Simulation summary

crystal & space group & case & theory & remark & result \\
\hline
ferroelectric orthorhombic ZrO2 & - & point defect Pd_{i}, with the pure elements as reservoirs & rev-vdW-DF2 with HSE06 band edges & a lower state may be missing; not checked against measurements & midgap formation energy 4.89 eV; ground-state defect charge for E_F − E_V = E_g/2 0.00 e \\
rhombohedral TiBaO3 & R3m & point defect As_{Ti}, with the pure elements as reservoirs & rev-vdW-DF2 with HSE06 band edges & not checked against measurements & midgap formation energy 6.19 eV; ground-state defect charge for E_F − E_V = E_g/2 1 e \\
alpha-Al2O3 & R-3c & B on O's site, with the pure elements as reservoirs & rev-vdW-DF2 with HSE06 band edges & not checked against measurements & midgap formation energy 10.60 eV; ground-state defect charge for E_F − E_V = E_g/2 2 e \\
zincite (ZnO) & - & point defect Pt_{Zn}, with the pure elements as reservoirs & r2SCAN with HSE06 band edges & not checked against measurements & midgap formation energy 4.75 eV; ground-state defect charge for E_F − E_V = E_g/2 1 e \\
ceria (CeO2) & Fm-3m & point defect Mg_{i}, with the pure elements as reservoirs & rev-vdW-DF2 with HSE06 band edges & a lower state may be missing; not checked against measurements & midgap formation energy -1.36 eV; ground-state defect charge for E_F − E_V = E_g/2 2 e \\
B-Ta2O5 & - & point defect Sr_{Ta}, with the pure elements as reservoirs & r2SCAN with HSE06 band edges & not converged with the cell's size; not checked against measurements & midgap formation energy 5.41 eV; ground-state defect charge for E_F − E_V = E_g/2 -3 e \\
B-Nb2O5 & - & point defect Si_{O}, on the 8f site with 2 Nb neighbours at a mean 1.94 Å, with the pure elements as reservoirs & r2SCAN with HSE06 band edges & a lower state may be missing; an unsure finite-size correction; not checked against measurements & midgap formation energy -4.03 eV; ground-state defect charge for E_F − E_V = E_g/2 6 e \\
2H-WSe2 & - & point defect Mg_{i}, with the pure elements as reservoirs & HSE06 & a lower state may be missing; not checked against measurements & midgap formation energy 1.06 eV; ground-state defect charge for E_F − E_V = E_g/2 2 e; formation energy in the +2 charge state with the Fermi level at the valence band maximum -0.45 eV; formation energy in the +1 charge state with the Fermi level at the valence band maximum 0.62 eV; formation energy in the 0 charge state with the Fermi level at the valence band maximum 1.92 eV \\
B1 MgO & - & point defect B_{Mg}, with the pure elements as reservoirs & r2SCAN with HSE06 band edges & not checked against measurements & midgap formation energy 3.61 eV; ground-state defect charge for E_F − E_V = E_g/2 1 e \\
alpha-Ga2O3 & R-3c & point defect Mg_{i}, with the pure elements as reservoirs & rev-vdW-DF2 with HSE06 band edges & a lower state may be missing; not checked against measurements & midgap formation energy -2.05 eV; ground-state defect charge for E_F − E_V = E_g/2 2 e \\
3C-SiC & - & point defect La_{Si}, with the pure elements as reservoirs & HSE06 & a hybrid suits this metal reservoir poorly; not checked against measurements & midgap formation energy 6.43 eV; ground-state defect charge for E_F − E_V = E_g/2 0.00 e; formation energy in the +1 charge state with the Fermi level at the valence band maximum 5.73 eV; formation energy in the 0 charge state with the Fermi level at the valence band maximum 6.43 eV; formation energy in the -1 charge state with the Fermi level at the valence band maximum 7.75 eV \\
bromellite (BeO) & - & point defect N_{O}, with the pure elements as reservoirs & HSE06 & not checked against measurements & midgap formation energy 4.27 eV; ground-state defect charge for E_F − E_V = E_g/2 -1 e; formation energy in the +4 charge state with the Fermi level at the valence band maximum 3.38 eV; formation energy in the +3 charge state with the Fermi level at the valence band maximum 3.59 eV; formation energy in the +2 charge state with the Fermi level at the valence band maximum 4.05 eV; formation energy in the +1 charge state with the Fermi level at the valence band maximum 5.10 eV \\
GaAl7N8 & Cm & interstitial Cr, an ordered alloy, with the pure elements as reservoirs & HSE06 & a lower state may be missing; a hybrid suits this metal reservoir poorly; not checked against measurements & midgap formation energy 5.85 eV; ground-state defect charge for E_F − E_V = E_g/2 2 e; formation energy in the +3 charge state with the Fermi level at the valence band maximum -1.10 eV; formation energy in the +2 charge state with the Fermi level at the valence band maximum 0.62 eV; formation energy in the +1 charge state with the Fermi level at the valence band maximum 3.46 eV; formation energy in the 0 charge state with the Fermi level at the valence band maximum 7.62 eV \\
3R-MoS2 & R3m & point defect Co_{Mo}, with the pure elements as reservoirs & rev-vdW-DF2 with HSE06 band edges & not checked against measurements & midgap formation energy 4.07 eV; ground-state defect charge for E_F − E_V = E_g/2 0.00 e \\
2H-WS2 & P63/mmc & point defect Rh_{W}, with the pure elements as reservoirs & HSE06 & a hybrid suits this metal reservoir poorly; not checked against measurements & midgap formation energy 3.59 eV; ground-state defect charge for E_F − E_V = E_g/2 -1 e; formation energy in the +1 charge state with the Fermi level at the valence band maximum 3.65 eV; formation energy in the 0 charge state with the Fermi level at the valence band maximum 3.68 eV; formation energy in the -1 charge state with the Fermi level at the valence band maximum 4.38 eV \\
GeSi3 & P-4m2 & point defect Nb_{Ge}, an ordered alloy, with the pure elements as reservoirs & rev-vdW-DF2 with HSE06 band edges & not checked against measurements & midgap formation energy 3.06 eV; ground-state defect charge for E_F − E_V = E_g/2 1 e \\